DFT results

CdMg3O4 (R-3m) was studied in PBEsol, where its stiffness matrix element C33 equals 311.6 GPa, its stiffness matrix element C44 equals 78.44 GPa, its Poisson's ratio (Voigt–Reuss–Hill average) equals 0.252, its longitudinal acoustic velocity (polycrystalline average) equals 7.352 km/s, its polycrystalline transverse sound velocity equals 4.235 km/s and its θ_D^el equals 644.5 K.